Computed values

r²SCAN gives cubic ZrV (Fd-3m) a magnetic moment per atom of 0.00 μB/atom. r²SCAN predicts that stannite CuZn₂GaSe₄ (I-42m) has a magnetic moment per atom of 0.00 μB/atom. r²SCAN predicts that hexagonal Al₃BC (P6₃/mmc) has a magnetic moment per atom of 0.00 μB/atom. HSE gives triclinic Zn₃In₂O₆ (P1) a magnetic moment per atom of 0.00 μB/atom. r²SCAN gives rhombohedral Cr₃NbS₈ (R-3m) a magnetic moment per atom of 0.59 μB/atom. r2SCAN+rVV10 gives monoclinic SrIn₂I₈ (C2) a magnetic moment per atom of 0.00 μB/atom. r²SCAN gives monoclinic Mg₃Ag₇Hg₂ (C2/m) a magnetic moment per atom of 0.00 μB/atom. r²SCAN gives monoclinic NaYZrS₄ (P2/m) a magnetic moment per atom of 0.00 μB/atom. r2SCANh gives monoclinic Rb₂Lu₄Cu₄S₉ (C2/m) a magnetic moment per atom of 0.00 μB/atom. r2SCAN+rVV10 gives trigonal MnTeS (P3m1) a magnetic moment per atom of 1.03 μB/atom. r2SCAN+rVV10 gives PtAgBi2 (P-3m1) a magnetic moment per atom of 0.00 μB/atom. r2SCAN+rVV10 predicts that monoclinic Sr₃Al₂As₄ (C2/c) has a magnetic moment per atom of 0.00 μB/atom. r²SCAN predicts that FeO (P-1) has a magnetic moment per atom of 0.00 μB/atom. r²SCAN predicts that orthorhombic perovskite CaTiO₃ has a magnetic moment per atom of 0.00 μB/atom. OFR2 gives HfZr2C3 (P-3m1) a magnetic moment per atom of 0.00 μB/atom. r2SCAN+U gives monoclinic Ca₂Fe₇O₁₁ (C2/m) a magnetic moment per atom of 0.00 μB/atom. r²SCAN gives T2-MgAl₂C₂ (P-3m1) a magnetic moment per atom of 0.00 μB/atom. r²SCAN gives tetragonal MnGaSi (P4/nmm) a magnetic moment per atom of 0.75 μB/atom. r²SCAN predicts that orthorhombic NdNiAl₄ (Cmcm) (remark: 4f moments left out) has a magnetic moment per atom of 0.00 μB/atom. r²SCAN predicts that orthorhombic NaCuS₂ (Pnnm) has a magnetic moment per atom of 0.00 μB/atom. r²SCAN gives tetragonal Zr₅Co₄Ni (P4/mmm) a magnetic moment per atom of 0.00 μB/atom. r²SCAN predicts that pyrochlore Dy₂V₂O₇ (remark: 4f moments left out) has a magnetic moment per atom of 0.18 μB/atom. r2SCAN+rVV10 predicts that monoclinic LuP₃O₉ (Cc) has a magnetic moment per atom of 0.00 μB/atom. r²SCAN predicts that hexagonal NbFe₆Ge₆ (P6/mmm) has a magnetic moment per atom of 0.00 μB/atom.